DFT results

We ran BLYP on C15 ZrCo2 in Fd-3m and found that its Zr spin magnetic moment ms is 0.04 μB and its Co spin magnetic moment ms is 0.18 μB.
We ran r2SCAN0 on C15b Ni5Zr and found that its Zr spin magnetic moment ms is 0.13 μB and its Ni spin magnetic moment ms is 1.17 μB.
When C15 Zn2Zr in Fd-3m, no. 227 is calculated with r2SCAN meta-GGA, the Zr spin magnetic moment ms is 0.71 μB.
We ran BLYP on CoZr2 in I4/mcm, no. 140 and found that its Zr spin magnetic moment ms is 0.00 μB and its Co spin magnetic moment ms is 0.00 μB.